Simulation summary

We ran HSE06 on r²SCAN geometries on a Ga atom (bonded to 4 O; 3.97 Å from the defect) at an O vacancy holding one H (charge -1; as H on metal; the missing O was bonded to 3 Ga; nearest metals Ga at 2.0 Å, Ga at 2.2 Å, Ga at 2.2 Å, Ga at 3.4 Å and In at 3.5 Å) in amorphous In-Ga-O with In:Ga = 1:5 (remark: such values missed their lab check; a learned potential made the glass; it may ionize in a larger cell; metals trap two of the electrons, and in HSE06 such forms are almost never as stable as charge +1) and found that its quadrupole coupling C_Q of ⁷¹Ga is 16.2 MHz.
When a Ga atom (bonded to 5 O; 3.15 Å from the defect) at interstitial H (charge -1; as H on metal; nearest metals Ga at 1.6 Å, Ga at 1.7 Å, Ga at 2.8 Å, Ga at 3.0 Å and Ga at 3.1 Å) in amorphous Ga-Zn-O with Ga:Zn = 5:1 is calculated with LAK on r²SCAN geometries (remark: such values missed their lab check; a learned potential made the glass; usually not the lowest form at this charge; the sign means little, as η is near 1), the quadrupole coupling C_Q of ⁷¹Ga is 16.2 MHz.
We ran HSE06 on r²SCAN geometries on a Ga atom (bonded to 4 O at 1.82 to 1.90 Å) in amorphous Ga-Zn oxide (Ga:Zn = 2:1) (defect-free, quenched sample 5) (remark: such values missed their lab check; a learned potential made the glass) and found that its quadrupole coupling C_Q of ⁷¹Ga is 19.6 MHz.